{"formula": "tetragonal barium dioxide", "sg": "I4/mmm", "xc": "PW91", "harmonic mean of the directional hole effective masses [m_0]": 2.875}
{"formula": "LiCuTa2O6", "sg": "R-3", "case": "2 + 2 superlattice", "xc": "r²SCAN", "harmonic mean of the directional hole effective masses [m_0]": 2.491}
{"formula": "ordered ZnS0.5Te0.25Se0.25", "sg": "P-4m2", "case": "1 + 1 superlattice", "xc": "GGA-PBE", "remark": "doubtful", "harmonic mean of the directional hole effective masses [m_0]": 0.286}
{"formula": "NaAgCl2 (sodium silver chloride)", "sg": "P4/mmm", "case": "1 + 1 superlattice", "xc": "GGA-PBEsol", "harmonic mean of the directional hole effective masses [m_0]": 0.649, "Hill-averaged shear modulus GH [GPa]": 12.96, "Young's modulus E in the Hill approximation [GPa]": 35.13, "Poisson's ratio from the Hill-averaged bulk and shear moduli": 0.355, "aggregate compressional wave velocity VP [km/s]": 3.790, "S-wave velocity of the polycrystalline material [km/s]": 1.795}
{"formula": "AlGaP2O8", "sg": "C2", "case": "2 + 2 superlattice", "xc": "LDA", "harmonic mean of the directional hole effective masses [m_0]": 2.977}
{"formula": "ScInGa2O6", "sg": "P-3m1", "case": "1 + 1 superlattice", "xc": "GGA-PBE", "harmonic mean of the directional hole effective masses [m_0]": 2.034}
{"formula": "ordered ZnTe0.25S0.25Se0.5", "sg": "P3m1", "case": "3 + 3 superlattice", "xc": "rev-vdW-DF2", "remark": "doubtful: the gap is so narrow that the bands may be inverted", "harmonic mean of the directional hole effective masses [m_0]": 0.239}
{"formula": "YBiO2Cl2", "sg": "P21/m", "case": "2 + 2 superlattice", "xc": "LDA", "remark": "doubtful", "harmonic mean of the directional hole effective masses [m_0]": 1.561}